Q: What does rev-vdW-DF2 on r2SCAN+rVV10 geometries give for the reaction Al-O + H2 → Al-H + H-O of one molecule with one Al-O bond in amorphous HfAl2O5 (at one 1.79 Å bond picked as typical, with the attacked Al bonded to 4 O, and the leaving O to 2 Al and 2 Hf at angles of 107°, 109° and 110° to the bond) (remark: not checked against measurements; a learned potential made the glass; other bonds change too; the search is unsure in glasses with a metal)?
A: The energy of the molecule beside the bond before it reacts (relative to the free gas and the empty glass) is 1.67 eV.

Task: estimate the PBE0-D3(BJ)//ωB97X-D3(BJ) result for the gas-phase protolysis ZrCl4 + (CH3)2NNH2 → Zr(CH3N(CH3)NH)Cl3 + HCl (remark: the same calculation in ωB97M-V missed its lab check on activation energies; the saddle lies below the separated products).
Answer: activation enthalpy at 298 K (from separated reactants, singlet path) 4.9 kJ/mol

Q: What does r2SCAN molecular dynamics give for one impact of a neutral 25 eV Ar atom on hydroxylated monoclinic HfO2(-111), with 2.3 terminal OH, 2.3 bridging OH and 2.3 H2O per nm² (normal incidence, impact parameters 1.16 Å to H (0.2 Å above the surface) and 1.18 Å to O (0.3 Å below), slab at 0 K, depth measured from the topmost host atom, positive inward) (remark: the total energy wasn't well conserved; one trajectory, not a mean)?
A: The kinetic energy of the slab (at 129.5 fs) is 7.59 eV, the kinetic energy of the slab (at 170.2 fs) is 6.88 eV and the kinetic energy of the slab (at 454 fs) is 6.56 eV.

Task: estimate the ωB97M-V/C-PCM//B3LYP-D4 with no outer waters and a literature proton hydration energy result for the aqueous [Cu(C6H5O3)(H2O)4]⁺/[Cu(C6H5O3)(H2O)] couple (one e⁻ consumed, 3 H2O released) (ligand, in any protonation state: maltolate) (remark: the same calculation in ωB97M-V/SMD missed its lab check).
Answer: standard reduction potential vs SHE 0.28 V

Q: What does HSE give for F_O–Zr_La in hexagonal La2O3 [#164] (ground-state configuration in each charge state) (remark: the supercell may bias an open shell's anisotropy; not checked against measurements)?
A: The slope of the formation energy with tensile biaxial strain in the (001) plane (charge +1, Fermi level at the valence band top) is 39 meV/%, the slope of the formation energy with tensile strain under uniaxial stress along [100] (charge +1, Fermi level at the valence band top, minimum over orientations) is -37 meV/% and the slope of the formation energy with tensile strain under uniaxial stress along [100] (charge +1, Fermi level at the valence band top, maximum over orientations) is 39 meV/%.

Task: estimate the r²SCAN result for InSb (F-43m) with Si replacing 3.12% of the In atoms (4.5×10²⁰ cm⁻³) (non-SOC calculation, ordered array of charge-neutral dopants, undoped r2SCAN+rVV10 cell parameters) (remark: not checked against measurements; the doped cell's gap is inverted).
Answer: shift of the valence band edge on doping (aligned at the host's cores) -0.047 eV, spectral weight kept by the valence band edge 98 %, share of the valence band edge on Si 0.2 %, shift of the conduction band edge on doping (aligned at the host's cores) -0.157 eV, spectral weight kept by the conduction band edge 89 % and share of the conduction band edge on Si 3.0 %

Task: estimate the r2SCAN+rVV10 result for the band of the bend of OH bonded to Si (mixed with the Si-O stretch of OH bonded to Si; motion of the slab's own bonds; the 3rd highest in wavenumber of 3 such; one mode per cell) at the reacting site after the step Hf-O-H* + ZnEt2 → Hf-O-ZnEt* + C2H6 (earlier: HfCl4 binds at O-H and loses Cl as HCl, then H2O replaces the grafted group's Cl with OH, releasing HCl (three times)) on α-cristobalite SiO2(101) surface with 4.9 single silanol groups per nm² (slab model with a cell area of 1.6 nm²) (remark: such values missed their lab check in r2SCAN+rVV10; the product may have lower forms).
Answer: harmonic wavenumber 877 cm-1

Q: What does RPBE give for TaC [Fm-3m] (in shear on (001) along [110], other stresses relaxed)?
A: The true shear stress (at 1.4% shear strain) is 2.45 GPa, the true shear stress (at 3.5% shear strain) is 6.16 GPa, the true shear stress (at 7% shear strain) is 12.2 GPa, the true shear stress (at 10.5% shear strain) is 17.9 GPa, the true shear stress (at 14% shear strain) is 23.4 GPa and the true shear stress (at 17.5% shear strain) is 28.1 GPa.